Calculated properties

With a collision-limit estimate on CCSD(T)//PBE0-D3(BJ) with Lindemann falloff, we obtain for the gas-phase reaction BH2N(C(CH3)(NCH3))(CH3) → BH2N(C(CH3)(N))(CH3) + CH3 (remark: not checked against measurements) a log10 of an upper bound on the rate constant in s⁻¹ (300 °C, in 100 Pa of N2) of -9.3.